First-principles data

Within r2SCAN+rVV10, Mo(110) on LaAlO3(11−20) (rhombohedral perovskite structure) is found to have an interfacial distance of 1.81 Å.